Calculated properties

According to r2SCAN, HfZr2Se4 [C2/m] has a states at Fermi level with spin-orbit coupling of 0.38 per eV per atom.